Calculated properties

Pt4GaSn (space group P4/mmm) was studied in r²SCAN, where its Drude plasma energy (mean over directions) equals 7.621 eV, its Drude plasma energy (in the basal plane) equals 7.488 eV, its Drude plasma energy (along c) equals 7.879 eV, its resistivity times mean free path, ρλ (mean over directions) equals 9.550 10⁻¹⁶ Ω m², its resistivity times mean free path, ρλ (in the basal plane) equals 9.706 10⁻¹⁶ Ω m² and its resistivity times mean free path, ρλ (along c) equals 9.252 10⁻¹⁶ Ω m².

Within r²SCAN, tetragonal Sr2PdAuN (space group P4/mmm, #123) (remark: doubtful) is found to have a Drude plasma energy (mean over directions) of 1.593 eV, a Drude plasma energy (along c) of 2.094 eV and a resistivity times mean free path, ρλ (along c) of 38.42 10⁻¹⁶ Ω m².

TaRh2Ga (space group I4/mmm) (on the lattice of HfRh2Ga) was studied in r²SCAN (remark: doubtful), where its Drude plasma energy (mean over directions) equals 3.323 eV, its Drude plasma energy (in the basal plane) equals 2.477 eV and its resistivity times mean free path, ρλ (in the basal plane) equals 23.75 10⁻¹⁶ Ω m².

cubic Sc3PtO (space group Pm-3m, #221) was studied in GGA-PBEsol, where its Drude plasma energy (mean over directions) equals 3.982 eV, its resistivity times mean free path, ρλ (mean over directions) equals 9.480 10⁻¹⁶ Ω m², its Poisson's ratio (Hill average) equals 0.335, its longitudinal speed of sound in a polycrystal equals 5.345 km/s, its transverse speed of sound in a polycrystal equals 2.665 km/s and its elastic Debye temperature equals 355.9 K.

tetragonal HfTiSi (space group I4/mmm, #139) was studied in GGA-PBEsol (remark: doubtful), where its Drude plasma energy (mean over directions) equals 4.168 eV and its Drude plasma energy (along c) equals 4.123 eV.

Within r²SCAN, ScPdSn (space group P63mc) is found to have a Drude plasma energy (mean over directions) of 4.316 eV, a Drude plasma energy (in the basal plane) of 3.963 eV, a Drude plasma energy (along c) of 4.947 eV, a resistivity times mean free path, ρλ (mean over directions) of 12.93 10⁻¹⁶ Ω m², a resistivity times mean free path, ρλ (in the basal plane) of 16.61 10⁻¹⁶ Ω m² and a resistivity times mean free path, ρλ (along c) of 8.954 10⁻¹⁶ Ω m².

BaPt3Si2 (space group P6/mmm) (on the lattice of BaPt3Ge2) was studied in GGA-PBEsol, where its Drude plasma energy (mean over directions) equals 5.419 eV, its Drude plasma energy (in the basal plane) equals 4.141 eV, its Drude plasma energy (along c) equals 7.334 eV, its resistivity times mean free path, ρλ (mean over directions) equals 11.04 10⁻¹⁶ Ω m², its resistivity times mean free path, ρλ (in the basal plane) equals 14.39 10⁻¹⁶ Ω m² and its resistivity times mean free path, ρλ (along c) equals 7.539 10⁻¹⁶ Ω m².

Within GGA-PBEsol, cubic ordered Ba0.5Sr0.5 (space group Fd-3m, #227) (remark: doubtful) is found to have a Drude plasma energy (mean over directions) of 2.336 eV.

Within GGA-PBEsol, hexagonal YIr (space group P63/mmc, #194) (remark: doubtful: two programs disagree under PBEsol) is found to have a Drude plasma energy (mean over directions) of 4.997 eV.

rhombohedral ZnSiAs2 (space group R3m, #160) was studied in GGA-PBEsol (remark: doubtful), where its Drude plasma energy (mean over directions) equals 1.930 eV and its Drude plasma energy (in the basal plane) equals 2.152 eV.

hexagonal BaAg2Ge3 (space group P6/mmm, #191) was studied in r²SCAN, where its Drude plasma energy (mean over directions) equals 7.064 eV, its Drude plasma energy (in the basal plane) equals 7.278 eV, its Drude plasma energy (along c) equals 6.617 eV, its resistivity times mean free path, ρλ (mean over directions) equals 11.54 10⁻¹⁶ Ω m², its resistivity times mean free path, ρλ (in the basal plane) equals 11.19 10⁻¹⁶ Ω m² and its resistivity times mean free path, ρλ (along c) equals 12.31 10⁻¹⁶ Ω m².

Within r²SCAN, HfPtCu4 (space group F-43m) (remark: doubtful: two programs disagree under PBEsol) is found to have a Drude plasma energy (mean over directions) of 2.828 eV and a resistivity times mean free path, ρλ (mean over directions) of 28.44 10⁻¹⁶ Ω m².

tetragonal Cu4Si (space group I-42m, #121) was studied in GGA-PBEsol, where its Drude plasma energy (mean over directions) equals 4.073 eV, its Drude plasma energy (in the basal plane) equals 3.991 eV, its Drude plasma energy (along c) equals 4.233 eV, its resistivity times mean free path, ρλ (mean over directions) equals 21.99 10⁻¹⁶ Ω m², its resistivity times mean free path, ρλ (in the basal plane) equals 22.77 10⁻¹⁶ Ω m² and its resistivity times mean free path, ρλ (along c) equals 20.57 10⁻¹⁶ Ω m².

Within GGA-PBEsol, tetragonal ZrVSn (space group P4/nmm, #129) is found to have a Drude plasma energy (mean over directions) of 3.351 eV, a Drude plasma energy (in the basal plane) of 3.728 eV, a Drude plasma energy (along c) of 2.427 eV, a resistivity times mean free path, ρλ (mean over directions) of 17.96 10⁻¹⁶ Ω m², a resistivity times mean free path, ρλ (in the basal plane) of 14.90 10⁻¹⁶ Ω m² and a resistivity times mean free path, ρλ (along c) of 30.46 10⁻¹⁶ Ω m².

Within r²SCAN, tetragonal Ca2Au (space group I4/mmm, #139) is found to have a Drude plasma energy (mean over directions) of 4.871 eV, a Drude plasma energy (in the basal plane) of 4.881 eV, a Drude plasma energy (along c) of 4.851 eV, a resistivity times mean free path, ρλ (mean over directions) of 14.54 10⁻¹⁶ Ω m², a resistivity times mean free path, ρλ (in the basal plane) of 14.29 10⁻¹⁶ Ω m² and a resistivity times mean free path, ρλ (along c) of 15.06 10⁻¹⁶ Ω m².

Within GGA-PBEsol, cubic LaCu5 (space group F-43m, #216) is found to have a Drude plasma energy (mean over directions) of 3.739 eV, a resistivity times mean free path, ρλ (mean over directions) of 17.07 10⁻¹⁶ Ω m², a Poisson's ratio (Hill average) of 0.371, a longitudinal speed of sound in a polycrystal of 4.290 km/s, a transverse speed of sound in a polycrystal of 1.946 km/s and an elastic Debye temperature of 266.0 K. Measurements on LaCu5 (Haucke compound, P6/mmm) find a Debye temperature of 258.9 K (polycrystal, calorimetric, low-temperature calorimetry).

Within r²SCAN, In3Sn (space group Pm-3m) is found to have a Drude plasma energy (mean over directions) of 10.06 eV, a Drude plasma energy (in the basal plane) of 10.07 eV, a Drude plasma energy (along c) of 10.06 eV, a resistivity times mean free path, ρλ (mean over directions) of 7.423 10⁻¹⁶ Ω m², a resistivity times mean free path, ρλ (in the basal plane) of 7.400 10⁻¹⁶ Ω m² and a resistivity times mean free path, ρλ (along c) of 7.467 10⁻¹⁶ Ω m².

Within GGA-PBEsol, CuTaGe (space group I4/mmm) (remark: doubtful) is found to have a Drude plasma energy (mean over directions) of 3.165 eV, a Drude plasma energy (in the basal plane) of 3.284 eV, a Drude plasma energy (along c) of 2.911 eV and a resistivity times mean free path, ρλ (along c) of 30.74 10⁻¹⁶ Ω m².

Within r²SCAN, cubic ZnGa2 (space group Fm-3m, #225) is found to have a Drude plasma energy (mean over directions) of 9.251 eV and a resistivity times mean free path, ρλ (mean over directions) of 8.007 10⁻¹⁶ Ω m².

tetragonal Mo2PtNi (space group P4/mmm, #123) was studied in r²SCAN+rVV10, where its Drude plasma energy (mean over directions) equals 5.639 eV, its Drude plasma energy (in the basal plane) equals 5.669 eV, its Drude plasma energy (along c) equals 5.581 eV, its resistivity times mean free path, ρλ (mean over directions) equals 8.565 10⁻¹⁶ Ω m², its resistivity times mean free path, ρλ (in the basal plane) equals 8.709 10⁻¹⁶ Ω m² and its resistivity times mean free path, ρλ (along c) equals 8.289 10⁻¹⁶ Ω m².

Within r²SCAN, tetragonal MgPt2In (space group P4/mmm, #123) is found to have a Drude plasma energy (mean over directions) of 7.299 eV, a Drude plasma energy (in the basal plane) of 8.095 eV, a Drude plasma energy (along c) of 5.364 eV, a resistivity times mean free path, ρλ (mean over directions) of 10.79 10⁻¹⁶ Ω m², a resistivity times mean free path, ρλ (in the basal plane) of 8.718 10⁻¹⁶ Ω m² and a resistivity times mean free path, ρλ (along c) of 20.56 10⁻¹⁶ Ω m².

CaMgAg4 (space group F-43m) was studied in GGA-PBEsol, where its Drude plasma energy (mean over directions) equals 5.871 eV, its resistivity times mean free path, ρλ (mean over directions) equals 11.22 10⁻¹⁶ Ω m², its Poisson's ratio (Hill average) equals 0.341, its longitudinal speed of sound in a polycrystal equals 4.020 km/s, its transverse speed of sound in a polycrystal equals 1.973 km/s and its elastic Debye temperature equals 243.4 K.

Within r²SCAN, tetragonal LaInC (space group P4/nmm, #129) is found to have a Drude plasma energy (mean over directions) of 4.845 eV, a Drude plasma energy (in the basal plane) of 5.726 eV, a Drude plasma energy (along c) of 2.205 eV, a resistivity times mean free path, ρλ (mean over directions) of 14.87 10⁻¹⁶ Ω m², a resistivity times mean free path, ρλ (in the basal plane) of 10.93 10⁻¹⁶ Ω m² and a resistivity times mean free path, ρλ (along c) of 53.12 10⁻¹⁶ Ω m².

Within r²SCAN, tetragonal Sc3Ru2Au (space group P4/mmm, #123) (remark: doubtful) is found to have a Drude plasma energy (mean over directions) of 4.388 eV and a Drude plasma energy (in the basal plane) of 4.248 eV.

Within r²SCAN, monoclinic LaCoAl (space group C2/m, #12) (remark: doubtful) is found to have a Drude plasma energy (mean over directions) of 2.764 eV.

Within GGA-PBEsol, tetragonal AgVGe (space group P4/nmm, #129) is found to have a Drude plasma energy (mean over directions) of 4.264 eV, a Drude plasma energy (in the basal plane) of 4.678 eV, a Drude plasma energy (along c) of 3.286 eV, a resistivity times mean free path, ρλ (mean over directions) of 9.977 10⁻¹⁶ Ω m², a resistivity times mean free path, ρλ (in the basal plane) of 8.483 10⁻¹⁶ Ω m² and a resistivity times mean free path, ρλ (along c) of 15.40 10⁻¹⁶ Ω m².

Within GGA-PBEsol, tetragonal YTi2Rh3 (space group P4/mmm, #123) (at the lattice parameters of YHf2Rh3) is found to have a Drude plasma energy (mean over directions) of 3.424 eV, a Drude plasma energy (in the basal plane) of 3.866 eV, a Drude plasma energy (along c) of 2.299 eV, a resistivity times mean free path, ρλ (mean over directions) of 13.39 10⁻¹⁶ Ω m², a resistivity times mean free path, ρλ (in the basal plane) of 11.35 10⁻¹⁶ Ω m² and a resistivity times mean free path, ρλ (along c) of 20.90 10⁻¹⁶ Ω m².

Within GGA-PBEsol, rhombohedral ZnGeAs2 (space group R3m, #160) (remark: doubtful) is found to have a Drude plasma energy (mean over directions) of 2.172 eV and a Drude plasma energy (in the basal plane) of 2.306 eV.

cubic LuNi4Al (space group F-43m, #216) was studied in GGA-PBEsol, where its Drude plasma energy (mean over directions) equals 3.626 eV, its resistivity times mean free path, ρλ (mean over directions) equals 10.78 10⁻¹⁶ Ω m², its Poisson's ratio (Hill average) equals 0.339, its longitudinal speed of sound in a polycrystal equals 5.133 km/s, its transverse speed of sound in a polycrystal equals 2.533 km/s and its elastic Debye temperature equals 360.7 K.

Within GGA-PBEsol, cubic CaMgAl4 (space group F-43m, #216) is found to have a Drude plasma energy (mean over directions) of 6.631 eV, a resistivity times mean free path, ρλ (mean over directions) of 9.826 10⁻¹⁶ Ω m², a Poisson's ratio (Hill average) of 0.311, a longitudinal speed of sound in a polycrystal of 6.323 km/s, a transverse speed of sound in a polycrystal of 3.314 km/s and an elastic Debye temperature of 407.8 K.

tetragonal Ti2Au (space group I4/mcm, #140) was studied in GGA-PBEsol, where its Drude plasma energy (mean over directions) equals 3.047 eV, its Drude plasma energy (in the basal plane) equals 2.792 eV, its Drude plasma energy (along c) equals 3.502 eV, its resistivity times mean free path, ρλ (mean over directions) equals 11.81 10⁻¹⁶ Ω m², its resistivity times mean free path, ρλ (in the basal plane) equals 14.47 10⁻¹⁶ Ω m² and its resistivity times mean free path, ρλ (along c) equals 8.631 10⁻¹⁶ Ω m².

Within GGA-PBEsol, orthorhombic NbAuZn (space group Cmcm, #63) (remark: doubtful) is found to have a Drude plasma energy (mean over directions) of 3.304 eV and a resistivity times mean free path, ρλ (mean over directions) of 14.70 10⁻¹⁶ Ω m².